When SnPd2Gd2 (P4/mbm) is calculated with r2SCAN meta-GGA, the density is 9.59 g/cm³, the energy above competing phases is -13 meV/atom, the cohesive energy is 4.82 eV/atom and the states at Fermi level is 0.49 per eV per atom.